Compound	Space group	Case	Method	Mean density of states in a window of roughly ±0.2 eV centred on E$_{F}$ [states/eV per atom]
Ag$_{6}$CdGa	P4/mmm, no. 123	with the lattice vectors of Ag$_{6}$ZnGa	r2SCAN+SOC	0.294